Calculations on VFe4AlSi2 in R-3m with RPA@r2SCAN yield a formation energy from the elements of -0.4 eV atom⁻¹.
Calculations on trigonal Ga2BP3 in P3m1 with r²SCAN yield a theoretical minimum direct band gap of 1.166 eV.
With PBEsol, we obtain for TiTaWMo in Pmmm an average volume per atom of 16 Å³/atom.
With mBEEF, we obtain for NaBa4CuC2O10 in I-42m (at 12 GPa) an average volume per atom of 13 Å³/atom.
With PBEsol, we obtain for rhombohedral Rb2ScGaBr6 in R-3 a formation energy from the elements of -1.6 eV atom⁻¹.
Calculations on Pd5In in P-6m2 with r²SCAN yield a phonon contribution to the basal-plane electrical resistivity at room temperature of 28.65 uOhm cm, a phonon-limited resistivity along the c axis at room temperature of 62.01 uOhm cm, an EPC constant λ of 0.499 and a conduction-electron mean free path at room temperature of 5.128 nm.
Calculations on trigonal K3Ga3S3Te2Se in P31m with rVV10 yield a D(E) averaged from about 0.4 eV below to about 0.4 eV above EF of 0.785 states/eV per atom.
Calculations on wurtzite-stannite copper zinc silicon sulfide (biaxially strained by -1.5% in the (001) plane) with r²SCAN yield an ε(0) of 9.
Calculations on rhombohedral ordered In0.5Ga0.5As0.25P0.75 in R3m with r2SCAN0 yield a theoretical minimum direct band gap of 1.630 eV.
Calculations on monoclinic Cu2NiSiS3Te in Cm with PBEsol (remark: without LO-TO splitting) yield a highest-frequency Γ mode without LO–TO splitting of 454 1/cm.
Calculations on monoclinic Al2In2NP2As in Pm with MACE-MPA-0 (machine-learned potential) yield an isotropic shear modulus μ (Hill approximation) of 31.58 GPa, a polycrystalline Young's modulus (Hill) of 83.54 GPa, an ω_max(Γ) of the simulation cell of 593.9 1/cm, an enthalpy of mixing ΔH_mix from the Pm end members Al4NP2As and In4NP2As of -32.99 meV atom⁻¹, a Poisson's ratio from the Hill-averaged bulk and shear moduli of 0.323 and a theoretical Vickers hardness (Hv, empirical model) of 4.768 GPa.
With PET-OMat-S (machine-learned potential), we obtain for cubic Lu2NiZn in Fm-3m an average volume per atom of 19 Å³/atom.
Calculations on monoclinic Mo3RuCN3 in Pm with SevenNet-0 (machine-learned potential) yield a formation energy from the elements of -0.1 eV atom⁻¹.
With rVV10, we obtain for triclinic GaBrI2 in P-1 a compression modulus of 11 GPa.
Calculations on rhombohedral ordered Mg0.2Hg0.6Zn0.2Te in R3m with HISS yield an average volume per atom of 33 Å³/atom.
Calculations on orthorhombic ordered Ge0.5Si4.5C in Pmm2 (uniaxial strain ∥ [100]: +2.4%) with HSE06 yield a strain energy of 5.871 meV atom⁻¹ and a uniaxial normal stress (compression negative) of 4.601 GPa.
With WC, we obtain for tetragonal Ta5Rh in P4/mmm a D(E) averaged from about 0.2 eV below to about 0.2 eV above EF of 0.807 states/eV per atom.
With optB88-vdW, we obtain for rhombohedral PtTe in R-3m (biaxially strained by +1.6% in the (0001) plane) a D(E) averaged from about 0.2 eV below to about 0.2 eV above EF of 0.536 states/eV per atom, an average band velocity magnitude at EF of 6.902 10⁵ m/s, a strain energy of 5.768 meV atom⁻¹ and a mean biaxial stress (tension positive) of 2.244 GPa.
With r²SCAN, we obtain for trigonal CsLiZnF6 in P312 (remark: without LO-TO splitting) a highest-frequency Γ mode without LO–TO splitting of 485 1/cm.
With HSE06+BSE, we obtain for ScGa2AlN4 in P-42m (-1.6% biaxial strain in the (100) plane) an index of refraction at 589 nm (excitons included) of 2.539.
With HSE06, we obtain for RuNiZnGa in F-43m a softest optical mode frequency at q = 0 (negative if unstable) of 203.0 1/cm.
Calculations on Ca2LaTaO6 in R-3 (+0.8% biaxial strain in the (0001) plane) with PBE0 yield a theoretical minimum direct band gap of 6.096 eV.
With LDA, we obtain for hexagonal Na2AgAuSe2 in P-6m2 an average volume per atom of 21 Å³/atom.
With r²SCAN, we obtain for Mg3BN3 in P4/mmm an elastic tensor component C33 of 291.5 GPa, an elastic tensor component C44 of 27.07 GPa, a Poisson's ratio from the Hill-averaged bulk and shear moduli of 0.299, an aggregate compressional wave velocity VP of 8.540 km/s, a polycrystalline transverse sound velocity of 4.574 km/s and a θD^el of 692.1 K.
Calculations on monoclinic K2YInO4 in P2/m with SevenNet-0 (machine-learned potential) yield an average volume per atom of 16 Å³/atom.
With r²SCAN, we obtain for AgMgBi in C2/m a softest optical mode frequency at q = 0 (negative if unstable) of 30.10 1/cm.
Calculations on AgSc2AsSe2 in I-4m2 with PBEsol yield a θD^el of 137.2 K.
With HSE06, we obtain for rhombohedral Ga7P6Sb in R3m a theoretical minimum direct band gap of 0.598 eV and a mh* (harmonic average over directions) of 0.222 m_e.
With r²SCAN, we obtain for PbGe4C in P3m1 (remark: without LO-TO splitting) a highest-frequency Γ mode without LO–TO splitting of 656 1/cm.
Calculations on LaAgPt2Al2 in Cccm with r²SCAN yield a theoretical Eg of 0.0 eV.
With TASK, we obtain for NaLiSe in F-43m (remark: doubtful) a mh* (harmonic average over directions) of 0.992 m_e.
With BEEF-vdW, we obtain for orthorhombic ordered Sn0.1Ge0.3Si0.6 in Imm2 a compression modulus of 72 GPa.